DFT results

crystal & space group & theory & remark & result \\
\hline
AgInCr4S8 & F-43m & r2SCAN & - & bulk modulus 88 GPa \\
Cs2LiNbSe4 & Fddd & r²SCAN+rVV10 & - & nearest neighbours (Nb–Se) 2.40 Å; nearest neighbours (Li–Se) 2.56 Å; nearest neighbours (Cs–Se) 3.70 Å \\
TbPdGa2 & Cmcm & r2SCAN & - & plasma frequency 4.36 eV; rms Fermi velocity 5.88 ×10⁵ m/s; resistivity times mean free path 15.9 ×10⁻¹⁶ Ω m²; lowest plasma frequency 4.29 eV; highest plasma frequency 4.47 eV; resistivity times mean free path along best axis 14.2 ×10⁻¹⁶ Ω m² \\
Na2AuP & Cmcm & r2SCAN & - & energy of formation -0.6 eV per atom \\
Ho5In3 & I4/mcm & r2SCAN & 4f levels left out & theoretical band gap 0.0 eV \\
Hf2TaFe & P4/mmm & r²SCAN with spin–orbit coupling & - & magnetic anisotropy constant -2.11 MJ/m³; magnetic anisotropy energy -0.94 meV per magnetic atom; spin magnetisation 0.07 T \\
Fr3Rb5H8 & R-3m & r²SCAN+rVV10 shifted to the HSE06 gap & - & onset of direct absorption at 1 per μm 3.23 eV; theoretical onset above band gap 0.25 eV; onset of direct absorption at 10 per μm 3.81 eV; direct absorption at 589 nm 0.00 per μm; efficiency of an ideal solar cell 0.5 μm thick by direct absorption 2.4 % \\
Ca2PdPt3Si4 & P-4m2 & r2SCAN & metallic, and in good metals electrons carry most of the heat & bulk over shear modulus 3.19; longitudinal sound speed 4.76 km/s; transverse sound speed 2.24 km/s; mean sound speed 2.52 km/s; Debye temperature 290 K; minimum lattice thermal conductivity 0.77 W/(m K) \\
NbV2O7 & Pa-3 & r²SCAN+U & - & site moments (Nb) 0.14 μB; site moments (V) 0.34 μB \\
ZnTeO4 & P2/c & GW (G₀W₀@r²SCAN) & - & theoretical band gap 3.2 eV \\
Tl2UCl6 & P21/c & r²SCAN+U & - & electron mass (at 3° from c) 34 m_e \\
CoPdAs & P4/nmm & r2SCAN & - & mean Bader basin volume (Co) 10.4 Å³; mean Bader basin volume (Pd) 16.2 Å³; mean Bader basin volume (As) 14.5 Å³ \\
Mg2Ru2Ga & P4/mbm & r2SCAN & - & mean spins with what they induce (Ru) 0.75 μB \\
Ni2Al & C2/m & r2SCAN & - & volume 11 Å³ per atom \\
CaPt4Sn & F-43m & r2SCAN & - & mean Bader charge (Ca) 1.43 e; mean Bader charge (Pt) -0.54 e; mean Bader charge (Sn) 0.75 e \\
Cu4MnCl6F & F-43m & r²SCAN+U & - & net moment 0.3 μB per atom \\
Ba3IrO6 & Fm-3m & HSE06 & - & theoretical band gap 1.8 eV \\
CaScNi2Al4 & Amm2 & r2SCAN & metallic, and in good metals electrons carry most of the heat & electronic thermal conductivity by Wiedemann Franz at 300 K 33 W/(m K); bulk over shear modulus 1.53; longitudinal sound speed 6.56 km/s; transverse sound speed 3.88 km/s; mean sound speed 4.29 km/s; Debye temperature 498 K; minimum lattice thermal conductivity 1.2 W/(m K) \\
CeBi2O4Te & P4/mmm & r²SCAN+U & - & plasma frequency 1.34 eV; rms Fermi velocity 1.78 ×10⁵ m/s; resistivity times mean free path 90.1 ×10⁻¹⁶ Ω m²; lowest plasma frequency 0.06 eV; highest plasma frequency 1.64 eV; resistivity times mean free path along best axis 60.3 ×10⁻¹⁶ Ω m² \\
YRh2Zn3 & Cmcm & r2SCAN & - & mean Bader charge (Y) 1.71 e; mean Bader charge (Rh) -0.98 e; mean Bader charge (Zn) 0.08 e \\
CaLaCu2 & P21/m & r2SCAN & - & plasma frequency 2.88 eV; rms Fermi velocity 3.51 ×10⁵ m/s; resistivity times mean free path 22.3 ×10⁻¹⁶ Ω m²; lowest plasma frequency 1.99 eV; highest plasma frequency 3.76 eV; resistivity times mean free path along best axis 13.6 ×10⁻¹⁶ Ω m² \\
SrLaIn2 & P21/m & r2SCAN & - & quadrupole coupling size (La) 34.5 MHz; highest NQR line (La) 7.32 MHz \\
CaEu3Nb2O9 & P-3m1 & r²SCAN shifted to the HSE06 gap & - & refractive index at long wavelengths 2.26; electronic permittivity 5.12; refractive index at 589 nm 2.63; birefringence at long wavelengths 0.147; birefringence at 589 nm 0.193; onset of direct absorption at 1 per μm 1.72 eV \\
SrLa4P5 & Immm & r²SCAN+rVV10 & - & interband ε2 (3 eV) 5.3; interband ε2 (5 eV) 6.7 \\